gas-phase reaction GaCl3(AsH3) → GaCl3 + AsH3 by r²SCAN-D4//PBE0-D3(BJ) (remark: this method missed its lab check) -> bond dissociation enthalpy at 298 K 52.4 kJ/mol
gas-phase reaction Ru(CO)4(thf) → Ru(CO)4 + THF, thf: tetrahydrofuran by ωB97M-V//PBE0-D3(BJ) (remark: this method missed its lab check) -> bond dissociation enthalpy at 298 K 63.3 kJ/mol, Gibbs energy of reaction at 298 K and 1 bar 14 kJ/mol, Gibbs energy of reaction at 500 K and 1 bar -22 kJ/mol, Gibbs energy of reaction at 700 K and 1 bar -58 kJ/mol
gas-phase reaction ZnCl(OtBu) → ZnCl + OtBu by PBE0-D3(BJ) (remark: not checked against measurements) -> bond dissociation enthalpy at 298 K 333.5 kJ/mol, reaction entropy at 298 K and 1 bar 162 J/(mol K)
gas-phase reaction TaEtF4 → TaEtF3 + F by PBE0-D3(BJ) -> bond dissociation enthalpy at 298 K 578.0 kJ/mol, reaction entropy at 298 K and 1 bar 149 J/(mol K)
the gas-phase reaction InMe2(nBu) → InMe2 + nBu by CCSD(T)//PBE0-D3(BJ) (remark: not checked against measurements) -> bond dissociation enthalpy at 298 K 253.3 kJ/mol
the gas-phase reaction MoO(NEtMe)4 → MoO(NEtMe)3 + NEtMe by PBE0-D3(BJ) (remark: not checked against measurements) -> bond dissociation enthalpy at 298 K 138.4 kJ/mol, reaction entropy at 298 K and 1 bar 238 J/(mol K)
gas-phase reaction AlH2(iPr) → AlH2 + iPr by PBE0-D3(BJ) (remark: not checked against measurements) -> bond dissociation enthalpy at 298 K 279.3 kJ/mol, reaction entropy at 298 K and 1 bar 164 J/(mol K)
the gas-phase reaction Li(iPr-fmd) → Li + iPr-fmd, iPr-fmd: N,N'-diisopropylformamidinato by r²SCAN-D4//PBE0-D3(BJ) (remark: not checked against measurements) -> bond dissociation enthalpy at 298 K 360.5 kJ/mol
gas-phase reaction ZnBr2 → ZnBr + Br by ωB97M(2)//PBE0-D3(BJ) -> bond dissociation enthalpy at 298 K 376.5 kJ/mol
gas-phase reaction In(guan) → In + guan, guan: N,N'-diisopropyl-2-dimethylamidoguanidinato by ωB97M-V//PBE0-D3(BJ) (remark: not checked against measurements; unsure, as CCSD(T) disagrees; spin-orbit coupling is treated only roughly) -> bond dissociation enthalpy at 298 K 316.3 kJ/mol, Gibbs energy of reaction at 298 K and 1 bar 275 kJ/mol, Gibbs energy of reaction at 500 K and 1 bar 246 kJ/mol, Gibbs energy of reaction at 700 K and 1 bar 217 kJ/mol
the gas-phase reaction Al(EtCp)3 → Al(EtCp)2 + EtCp by r²SCAN-D4//PBE0-D3(BJ) (remark: not checked against measurements) -> bond dissociation enthalpy at 298 K 254.5 kJ/mol
gas-phase reaction Pb(OH)3 → Pb(OH)2 + OH by CCSD(T)//PBE0-D3(BJ) (remark: not checked against measurements) -> bond dissociation enthalpy at 298 K 77.7 kJ/mol
gas-phase reaction SiH3(vinyl) → SiH3 + vinyl by CCSD(T)//PBE0-D3(BJ) (remark: not checked against measurements) -> bond dissociation enthalpy at 298 K 398.5 kJ/mol
gas-phase reaction Al(allyl)Me2 → AlMe2 + allyl by PBE0-D3(BJ) (remark: not checked against measurements) -> bond dissociation enthalpy at 298 K 275.4 kJ/mol, reaction entropy at 298 K and 1 bar 172 J/(mol K)
gas-phase reaction ZnCl(StBu) → ZnCl + StBu by PBE0-D3(BJ) (remark: not checked against measurements) -> bond dissociation enthalpy at 298 K 321.5 kJ/mol, reaction entropy at 298 K and 1 bar 159 J/(mol K)
gas-phase reaction SiF3(SMe) → SiF3 + SMe by r²SCAN-D4//PBE0-D3(BJ) (remark: not checked against measurements) -> bond dissociation enthalpy at 298 K 370.3 kJ/mol